antipolar orthorhombic (Pbca) Hf0.5Zr0.5O2 with Er on 6.25% of the cation sites and compensating vacancies on 1.56% of the O sites (clamped to the polar phase's (001) plane at +2% biaxial strain, in its own lowest orientation, one quasi-random Hf15Zr15Er2O63 cell) was studied in HSE06 on r2SCAN+rVV10 geometries (remark: not checked against measurements; 4f levels left out), where its E_HOMO − E_HOMO(polar Pca2_1 film), anion-aligned equals -0.08 eV and its E_CBM − E_CBM(polar Pca21 film), aligned at the anions equals 0.12 eV.
Within HSE06 on r2SCAN+rVV10 geometries, polar orthorhombic (Pca21) ZrO2 with Sr on 6.25% of the cation sites and compensating vacancies on 3.12% of the O sites (clamped to the polar phase's (001) plane at 0% biaxial strain, in its own lowest orientation, one quasi-random Zr30Sr2O62 cell) (remark: not checked against measurements) is found to have an E_HOMO − E_HOMO(polar Pca2_1 film), anion-aligned of 0.00 eV and an E_CBM − E_CBM(polar Pca21 film), aligned at the anions of 0.00 eV.
Within HSE06 on r2SCAN+rVV10 geometries, Y+Nb co-substituted HfO2 with the tetragonal P42/nmc structure (cation-site fractions: 6.25% Y, 6.25% Nb) (clamped to the polar phase's (001) plane at 0% biaxial strain, in its own lowest orientation, one quasi-random Hf28Y2Nb2O64 cell) (remark: not checked against measurements) is found to have an E_HOMO − E_HOMO(polar Pca2_1 film), anion-aligned of -0.12 eV and an E_CBM − E_CBM(polar Pca21 film), aligned at the anions of 0.12 eV.
tetragonal (P42/nmc) Hf0.5Zr0.5O2 with Sr on 3.12% of the cation sites and compensating vacancies on 1.56% of the O sites (clamped to the polar phase's (111) plane at 0% biaxial strain, in its own lowest orientation, one quasi-random Zr16Hf15SrO63 cell) was studied in HSE06 on r2SCAN+rVV10 geometries (remark: not checked against measurements), where its E_HOMO − E_HOMO(polar Pca2_1 film), anion-aligned equals -0.02 eV and its E_CBM − E_CBM(polar Pca21 film), aligned at the anions equals 0.52 eV.
Within HSE06 on r2SCAN+rVV10 geometries, orthorhombic antipolar HfO2 (space group No. 61, Pbca) containing magnesium on 6.25% of its cation sites and charge-balancing oxygen vacancies on 3.12% of its O sites (clamped to the polar phase's (111) plane at -2% biaxial strain, in its own lowest orientation, one quasi-random Hf30Mg2O62 cell) (remark: not checked against measurements) is found to have an E_HOMO − E_HOMO(polar Pca2_1 film), anion-aligned of -0.11 eV and an E_CBM − E_CBM(polar Pca21 film), aligned at the anions of 0.02 eV.